Calculated properties

When a neutral sulfur vacancy defect (site 1 of 2) in orthorhombic LiGaS2 (32-atom cell, μi = μi(pure element)) is calculated with DFT (r2SCAN), the formation energy is 3.09 eV.
When the (001) surface of Ti2VN3 [I4/mmm] (12.5 Å film) is calculated with DFT (r2SCAN), the surface energy is 1.16 J/m².
When a substitutional phosphorus atom in Si (doped with 3.12% phosphorus) is calculated with DFT (r2SCAN), the lattice constant a is 5.429 Å, the mean distance from the doped site to its 4 nearest neighbours is 2.338 Å and the change in volume per atom is -0.856 %.
When a neutral antimony vacancy defect (next to 3 Al and 1 B) in AlBSb2 [R3m] (supercell of 28 atoms) is calculated with DFT (r2SCAN), the mean outward shift of the defect site's first shell of neighbours is -0.381 Å and the largest shift of a host atom is 0.624 Å.
When a neutral hydrogen interstitial in NbSiC2 [P6_3mc] (supercell of 32 atoms) is calculated with DFT (r2SCAN) (remark: doubtful: the average over energy may be far from the value at the Fermi level itself, and can even change the other way), the density of states within about 0.4 eV of the Fermi level is 0.371 states/eV per atom.
When a 2D sheet of 2H-WSSe [P6_3mc] (2-layer) is calculated with r2SCAN+rVV10 (remark: doubtful), the electron affinity is 3.40 eV.
We ran DFT-PBE on the (11-20) L1₁-ordered PtCu surface (8.2 Å thick film) and found that its work function is 4.93 eV.
When the (100) TiAl surface [P4/nmm] (7.0 Å thick film) is calculated with DFT-PBEsol, the density of states within about 0.2 eV of the Fermi level is 0.836 states/eV per atom.
We ran PET-OMat-S (machine-learned potential) on the (010) Pt2Mo-type VNi2 surface (5.3 Å thick film) and found that its surface energy is 2.82 J/m².
When the (110) surface of InSn [P4/mmm] (9.4 Å film) is calculated with DFT (r2SCAN), the density of states within about 0.2 eV of the Fermi level is 0.513 states/eV per atom.
When the (11-20) GaAl4As4Sb surface [R3m] (4.1 Å thick film) is calculated with optB88-vdW, the electron affinity is 3.65 eV.
We ran DFT-PBE on Zr3Ga2 [P4/mbm] (remark: doubtful: it includes the strain energy of another functional's geometry) and found that its formation energy is -0.54 eV per atom.
We ran DFT-PBEsol on a neutral selenium vacancy in Se [P3_121] (supercell of 27 atoms) and found that its mean outward shift of the defect site's first shell of neighbours is -0.148 Å and its largest shift of a host atom is 0.206 Å.
When neutral antisite silicon on the germanium sublattice in GeSi2N4 [P2_1/m] (28-atom cell, μi = μi(pure element)) is calculated with DFT-PBE, the formation energy is -2.44 eV.
When the (110) HfPdBi surface [I4mm] (7.2 Å thick film) is calculated with DFT-PBEsol, the density of states within about 0.2 eV of the Fermi level is 0.972 states/eV per atom.
When the (0001) hexagonal Ni3Sn surface (8.4 Å thick film) is calculated with WC (remark: doubtful), the density of states within about 0.2 eV of the Fermi level is 0.921 states/eV per atom.
When the (001) GeSb surface [Fm-3m] (8.6 Å thick film) is calculated with MS2, the density of states within about 0.2 eV of the Fermi level is 0.495 states/eV per atom.
When the (11-20) KYS2 surface [R-3m] (8.1 Å thick film) is calculated with HSE06@PBE, the ionization potential is 5.40 eV.
When a 2D sheet of GeSb2S2Te2 [R3m] (2-layer) is calculated with rev-vdW-DF2 (remark: doubtful), the ionization potential is 4.29 eV.
We ran DFT (LDA) on a 2D sheet of Ge2Sb4Se3Te5 [Cm] (thickness 1 layer) (remark: doubtful) and found that its ionization potential is 5.86 eV.
When zirconium-site hafnium in ZrN [P6_3/mmc] (doped with 5.56% hafnium) is calculated with DFT-PBE, the density of states within about 0.4 eV of the Fermi level is 0.263 states/eV per atom.
We ran SevenNet-l3i5 (machine-learned potential) on wurtzite GaSb and found that its volume is 29.8 Å³ per atom.
When the (001) YP surface [Fm-3m] (14.0 Å thick film) is calculated with DFT-PBEsol, the surface energy is 0.85 J/m².
When the (11-20) AgCuAl2O4 surface [P-6m2] (5.8 Å thick film) is calculated with vdW-DF-cx, the electron affinity is 3.80 eV.
When CdZnTe2 [P-4m2] is calculated with DFT (r2SCAN), the computed band gap is 1.48 eV.
When a neutral oxygen interstitial in ZrTi4N5 [I4/m] (30-atom cell, μi = μi(pure element)) is calculated with DFT-PBEsol, the formation energy is 1.33 eV.
When a 2D sheet of Cd2Br3Cl is calculated with r2SCAN+D3(BJ), the ionization potential is 7.67 eV.
We ran DFT-PBE on neutral antisite tungsten on the zirconium sublattice (site 2 of 3) in Zr3WTiC5 [R3m] (30-atom cell, μi = μi(pure element)) (remark: doubtful: the cells may differ in a second way, such as a distortion that only some of them made, so their differences needn't come from the stated change) and found that its formation energy is 1.44 eV.
When a 2D sheet of beta-Bi2Pd (4-layer) is calculated with DFT (LDA), the density of states within about 0.2 eV of the Fermi level is 0.413 states/eV per atom.
When neutral antisite zinc on the tellurium sublattice in hexagonal ZnTe [P6_3mc] (36-atom supercell, Te-rich conditions) is calculated with DFT-PBEsol, the formation energy is 4.27 eV.
When the (110) surface of V5S4 [I4/m] (18.8 Å film) is calculated with AM05 (remark: doubtful: it includes the strain energy of another functional's geometry), the surface energy is 1.06 J/m².
When the (001) beta-Bi2O3 surface (8.3 Å thick film) is calculated with DFT-PBEsol, the electron affinity is 4.52 eV.